| Formula | Space group | Theory | Result |
|---|---|---|---|
| Ba2CaC6O6N6 | R-3, No. 148 | r²SCAN | shear modulus G 24.9 GPa; Young modulus 65.4 GPa; Poisson's ratio ν 0.32; theoretical density 3.63 g/cm^3; K 49.4 GPa; universal elastic anisotropy (A_U) 4.7 |
| sorensenite (Na4Be2SnSi6O18·2H2O) | - | r²SCAN | density of states effective mass for electrons 0.59 mₑ; effective density of states in the conduction band at 300 K 1.1e+19 cm^-3; gap to the next-higher conduction band 0.71 eV; m_h 6.1 mₑ; density of states effective mass of holes 4.1 mₑ; valence-band effective DOS at 300 K 2.1e+20 cm^-3 |